First-principles data

Zr11Os4 (space group Fm-3m) was studied in DFT-r2SCAN, where its mean Bader basin volume (Zr) equals 16.4 Å³ and its mean Bader basin volume (Os) equals 31.3 Å³.

Within DFT-r2SCAN, Sm3CoGaS7 (space group No. 173) is found to have a mean Bader basin volume (Sm) of 17.5 Å³, a mean Bader basin volume (Co) of 10.7 Å³, a mean Bader basin volume (Ga) of 11.6 Å³ and a mean Bader basin volume (S) of 25.8 Å³.

NiSe4 (space group P21/c) was studied in r²SCAN+rVV10, where its mean Bader basin volume (Ni) equals 10.8 Å³ and its mean Bader basin volume (Se) equals 24.0 Å³.

Within DFT-r2SCAN, La2Si4CN6 (space group No. 62) is found to have a mean Bader basin volume (La) of 18.7 Å³, a mean Bader basin volume (Si) of 3.6 Å³, a mean Bader basin volume (C) of 18.2 Å³ and a mean Bader basin volume (N) of 15.2 Å³.

Sr2Zn3(PO4)2(TeO3)2 (space group No. 14) was studied in DFT-r2SCAN, where its mean Bader basin volume (Sr) equals 17.0 Å³, its mean Bader basin volume (Zn) equals 10.0 Å³, its mean Bader basin volume (P) equals 2.8 Å³, its mean Bader basin volume (Te) equals 17.4 Å³ and its mean Bader basin volume (O) equals 15.0 Å³.

Within DFT-r2SCAN, LiYbS2 (space group No. 166) is found to have a mean Bader basin volume (Li) of 3.9 Å³, a mean Bader basin volume (Yb) of 14.0 Å³ and a mean Bader basin volume (S) of 30.4 Å³.

KBe4(BO3)3 (space group No. 13) was studied in DFT-r2SCAN, where its mean Bader basin volume (K) equals 17.7 Å³, its mean Bader basin volume (Be) equals 1.4 Å³, its mean Bader basin volume (B) equals 1.5 Å³ and its mean Bader basin volume (O) equals 14.2 Å³.

CaAg4 (space group I4/m) was studied in DFT-r2SCAN, where its mean Bader basin volume (Ca) equals 12.9 Å³ and its mean Bader basin volume (Ag) equals 21.3 Å³.

Within DFT-r2SCAN, Nb5Ir4Au (space group No. 123) is found to have a mean Bader basin volume (Nb) of 13.1 Å³, a mean Bader basin volume (Ir) of 18.9 Å³ and a mean Bader basin volume (Au) of 20.4 Å³.

Sn3(BF4)F5 (space group No. 14) was studied in r²SCAN+rVV10, where its mean Bader basin volume (Sn) equals 21.6 Å³, its mean Bader basin volume (B) equals 1.0 Å³ and its mean Bader basin volume (F) equals 14.4 Å³.

Within r²SCAN+U, RaMn(CO3)F2 (space group No. 176) is found to have a mean Bader basin volume (Ra) of 26.2 Å³, a mean Bader basin volume (Mn) of 10.2 Å³, a mean Bader basin volume (C) of 2.9 Å³, a mean Bader basin volume (O) of 13.3 Å³ and a mean Bader basin volume (F) of 14.6 Å³.

Within DFT-r2SCAN, Ba2PN3 (space group No. 2) is found to have a mean Bader basin volume (Ba) of 24.2 Å³, a mean Bader basin volume (P) of 4.2 Å³ and a mean Bader basin volume (N) of 17.0 Å³.

BaAg4Sb3 (space group P4/mmm) was studied in r²SCAN+rVV10, where its mean Bader basin volume (Ba) equals 27.8 Å³, its mean Bader basin volume (Ag) equals 22.2 Å³ and its mean Bader basin volume (Sb) equals 29.1 Å³.

Fe2ZrF8 (space group No. 12) was studied in r²SCAN+U, where its mean Bader basin volume (Fe) equals 10.1 Å³, its mean Bader basin volume (Zr) equals 9.9 Å³ and its mean Bader basin volume (F) equals 14.6 Å³.

LiAgPuCl6 (space group No. 163) was studied in r²SCAN+U, where its mean Bader basin volume (Li) equals 3.7 Å³, its mean Bader basin volume (Ag) equals 19.7 Å³, its mean Bader basin volume (Pu) equals 18.1 Å³ and its mean Bader basin volume (Cl) equals 30.4 Å³.

IrV2S4 (space group C2/m) was studied in DFT-r2SCAN, where its mean Bader basin volume (Ir) equals 15.2 Å³, its mean Bader basin volume (V) equals 9.8 Å³ and its mean Bader basin volume (S) equals 19.7 Å³.